First-principles data

HSE06 on r²SCAN geometries run on a-InZnO (In:Zn = 5:1), H atom (neighbours In at 1.81 Å (which has 5 O), In at 2.13 Å (5 O); nearest O at 2.38 and 2.55 Å) at interstitial H (charge -1; as H on metal; nearest metals In at 1.8 Å, In at 2.1 Å, In at 2.8 Å, In at 3.1 Å and In at 3.2 Å) (remark: such values missed their lab check, which had only other elements; a learned potential made the glass; usually not the lowest form at this charge) finished: ²H quadrupole coupling constant C_Q = 0.058 MHz, η_Q = 0.15
PBE0-D3(BJ)/SMD//B3LYP-D4 run on F⁻-induced W–O bond scission in the WO3 model cluster WO2(OH)-OWO2OH in water, 1 extra explicit water, etchant concentration 1 mol dm⁻³, route on which the metal binds the new group first (remark: this method missed its lab check; rough, as its top isn't a saddle; the metal has fewer neighbors than in many solids, so may react far more easily than its film; the metal may hold too few waters; with so few waters the barrier may be far off; ωB97M-V's barriers on metals are below measured ones; forms with a further bridge, which can be much lower, were left out) finished: effective activation Gibbs energy at 25 °C (maximum rise above the lowest preceding minimum, reactants included) = 34.4 kJ/mol, log10 of the pseudo-first-order Eyring rate constant per bond in s⁻¹ at 25 °C and 1 mol/L etchant = 6.8
r²SCAN on r²SCAN+rVV10 geometries run on amorphous Al2O3 with 7.2 OH groups/nm², C atom (in C12H31MoN4; bonded to 3 H and C; one of 6 alike) of reacted Mo(NtBu)2(NMe2)2 (turned into C12H31MoN4 (with H from the slab, on O)), coverage 0.45 × 10¹⁴ cm⁻² (remark: one small patch, and a learned potential made the glass; the surface is metastable, as it has a lower form; other products may be lower) finished: Bader atomic charge q(C) in the electronic ground state = 0.06 e, C Bader charge (core-hole state, incl. hole charge) = -1.07 e, Bader electron gain ΔN of the adsorbate in response to core ionization (overestimates the transferred charge) = 0.07, range (max − min) of C 1s shifts over like atoms in the initial-state approximation = 0.39 eV
ωB97M-V//ωB97X-D3(BJ) run on oxidative addition reaction Pt(CH2CHCH2)2 + HCl → PtH(CH2CHCH2)2Cl in the gas phase finished: Eckart tunneling coefficient of the highest-lying transition state at 100 °C = 1.4, Eckart tunneling coefficient of the highest-lying transition state at 200 °C = 1.2, Eckart tunneling coefficient of the highest-lying transition state at 300 °C = 1.1, Eckart tunneling coefficient of the highest-lying transition state at 400 °C = 1.1
r²SCAN+rVV10 run on m-HfO2 (011) slab in vacuum (P21/c, 8 cation layers), surface peroxide formed by adding 3 O to each face of the 37 Å² cell (remark: not checked against measurements; the k-mesh can miss a band edge) finished: average ionization potential of the two surfaces = 7.59 eV, EA (average of both surfaces) = 4.00 eV, calculated energy band gap (counting any surface states) = 3.60 eV
r²SCAN on HSE06 geometries run on diamond cubic Si (Fd-3m, #227), Ca interstitial defect (Ca(i)), charge 0, spin 1, about C3v symmetry, nucleus: Si with 4 Si at 2.33 to 2.49 Å and 1 Ca at 2.82 Å, 2.82 Å from the atom with the most spin, mean of 3 alike (remark: probably depends on the cell's size; rough, as it's sensitive to the k-mesh; the isotropic part lacks core polarization) finished: ²⁹Si Fermi contact term = -1.16 MHz, A_dip(²⁹Si) (A∥ = A_iso + 2A_dip) = -2.38 MHz
DFT-r2SCAN run on cubic SiC (3C, F-43m) with 3.12% of the silicon atoms replaced by cadmium (1.5×10²¹ cm⁻³), periodic charge-neutral doping, pristine r2SCAN lattice constants, SOC not included (remark: not checked against measurements) finished: doping-induced conduction band edge shift (aligned at the host cores) = 0.186 eV, retained spectral weight at the conduction band minimum (CBM) = 92 %, percentage contribution of cadmium to the conduction band minimum (CBM) = 4.0 %, minority-spin CBM minus majority-spin CBM = 0.024 eV
ωB97M-V//ωB97X-D3(BJ) run on the gas-phase protolysis SiBr4 + CH3CH(CH3)OH → SiBr3OCH(CH3)2 + HBr finished: Eckart tunneling coefficient of the highest-lying transition state at 100 °C = 1, Eckart tunneling coefficient of the highest-lying transition state at 200 °C = 1, Eckart tunneling coefficient of the highest-lying transition state at 300 °C = 1, Eckart tunneling coefficient of the highest-lying transition state at 400 °C = 1
PBEsol (partly with r²SCAN force constants) + T-matrix and Boltzmann transport run on diamond (C), substitutional Be atom (Be(C)), q = +1, 3 unpaired spins, without phonon-carrier scattering (remark: the same calculation in r2SCAN missed its lab check on dopants that give free carriers; leaves out scattering by the defect's spin or reorientation; from a small supercell, whose images affect the defect strongly) finished: lattice contribution to the thermal conductivity at room temperature with 1 × 10¹⁷ defects per cm³ = 2310 W/mK, κ_L at room temperature with 1 × 10¹⁸ defects/cm³ = 2230 W/mK, lattice heat conductivity for 1 × 10¹⁹ defects per cubic centimeter at room temperature = 1770 W/mK, κ_L at room temperature with 1 × 10²⁰ defects/cm³ = 880 W/mK, 300 K lattice thermal conductivity at a defect density of 1E21 cm-3 = 337 W/mK
PBEsol on HSE06 geometries run on zinc-blende GaAs (F-43m), Ag on Ga's site, charge -1, spin 1/2, about C1 symmetry, nucleus: As with 4 Ga at 2.46 to 2.47 Å, 3.96 Å from the atom with the most spin (remark: sensitive to the k-mesh; the isotropic part lacks core polarization; in a test radical the isotropic part was over 25% off the all-electron value) finished: ⁷⁵As isotropic hfcc = 20.7 MHz, b(⁷⁵As) (anisotropic hf term, A∥ = a + 2b) = 15.5 MHz
rev-vdW-DF2//r²SCAN+rVV10 run on LaF3 (0001), ligand transfer F* + CCl4 → Cl* + CFCl3, which hands Cl to a top La atom (originally bonded to 9 F), lateral cell area of 1.33 nm² (remark: not checked against measurements; other bonds change too) finished: reaction energy from the separated reactants to the separated products = -0.27 eV, reaction energy from the separated reactants to the adsorbed products, before desorption = -0.62 eV, desorption energy of the volatile product = 0.35 eV
RPBE//r²SCAN+rVV10 run on β-ZrF4 (-111) surface, ligand transfer F* + BBr3 → Br* + BFBr2, which hands Br to a top Zr atom (originally bonded to 6 F), lateral cell area of 1.80 nm² (remark: not checked against measurements) finished: adsorption energy before reaction (negative if bound) = 0.43 eV, reaction energy from the separated reactants to the separated products = -0.25 eV, reaction energy from the separated reactants to the adsorbed products, before desorption = 0.07 eV, desorption energy of the volatile product = -0.32 eV
DFT-PBEsol run on tetragonal (P42/nmc) HfO2 with Y on 6.25% of the cation sites and compensating vacancies on 1.56% of the O sites, clamped to the polar phase's (001) plane at 0% biaxial strain, in its own lowest orientation, one quasi-random Hf30Y2O63 cell (remark: the same calculation in r2SCAN+rVV10 missed its lab check; the tetragonal cell is distorted, and is tetragonal only on average) finished: energy difference from the polar Pca2_1 film, E − E_film(Pca2_1) = 41.3 meV per formula unit
r²SCAN+rVV10//rev-vdW-DF2 run on the reaction AlH(CH3)2Cl* → AlH(CH3)2* + Cl* on Al/Cu-terminated η2-CuAl(001) (axes b < c < a) (remark: this method puts whole depositions too far uphill) finished: reaction energy with each species adsorbed separately = -0.15 eV
HSE06-D3(BJ)//r²SCAN+rVV10 run on (100) germanium with a 2×1 dimer reconstruction and every dimer atom singly I-terminated, etch step (*Ge)2(*GeI)GeI + HI(g) → (*Ge)(*GeI)GeI2 + *GeH (HI breaking the Ge-Ge back bond), periodic slab with a lateral area of 1.28 nm² (remark: its k-points omit Γ, so the gap may be too wide) finished: calculated thin-slab bandgap (before the etch step, surface states included) = 1.51 eV, energy of the highest occupied state of the initial slab, referenced to vacuum = -5.81 eV, lowest unoccupied level of the slab relative to the vacuum level before reaction = -4.30 eV, calculated thin-slab band gap including surface states at the transition state = 0.92 eV, calculated band gap of the thin slab with adsorbed products, including surface states = 1.40 eV
r²SCAN+rVV10 run on amorphous SiOCN with 11 at.% H (Si40O40N18C10H14 model), reaction Si-C + H2S → Si-SH + H-C of one molecule with one Si-C bond, at one 1.86 Å bond picked as typical, with the attacked Si bonded to 2 O, 1 N and 1 C, and the leaving C to 2 H and 2 Si at angles of 109°, 110° and 112° to the bond, at the transition state (remark: the glass is a bond-switching model) finished: atoms-in-molecules (AIM) charge on the Si undergoing attack = 3.08 e, atoms-in-molecules (AIM) net charge of the leaving carbon = -1.14 e, partial charge (Bader) on the molecule's S = -0.53 e, q_Bader(transferred H) = 0.12 e